Simulation summary

[DFT (r2SCAN)] orthorhombic scandium sesquisulfide (Fddd, no. 70), Ru_Sc defect (site 2 of 2), 1 in 16: substitutional energy = 5.67 eV
[r2SCAN+SOC] tetragonal Ti3GaN (P4/mbm, no. 127), (100) surface, 5.7 Å film: work function Φ = 2.76 eV
[DFT (PBEsol)] monoclinic ordered Al0.5In0.5VO4 (C2/m, no. 12) (remark: doubtful): harmonic average of the effective mass of holes over crystal directions = 1.975 m₀
[hybrid DFT (HSE06)] monoclinic Mg3La2Pd2 (C2/m, no. 12), (100) surface, 9.6 Å film: calculated E_g = 0.00 eV
[DFT (PBEsol)] ScURe4 (P63mc): E_form = -0.02 eV per atom
[PBEsol+DMFT] triclinic CrSi4P4 (P1, no. 1): highest long-lived on-site d-electron moment in the paramagnetic (PM) phase = 2.052 μ_B, maximum short-time (τ = 0) d-shell moment = 2.617 μ_B
[SevenNet-l3i5 (machine-learned potential)] tetragonal RbClF (I4/mmm, no. 139): c44 = 3.09 GPa, polycrystalline Poisson's ratio ν (Hill average) = 0.324, longitudinal sound speed in the polycrystalline material = 3.006 km/s, speed of sound (shear waves, polycrystal) = 1.535 km/s, Θ_D (elastic) = 172.4 K
[HSEsol] triclinic CuCo2As2O8 (P-1, no. 2), Sb_As defect, 1 in 8 (remark: doubtful): calculated largest energy gap near the Fermi level = 2.466 eV